Simulation summary

C$_{2}$H$_{3}$F$_{2}$NO (P2$_{1}$/c)
functional: r2SCAN+rVV10
effective mass of electrons: 1.90 m_0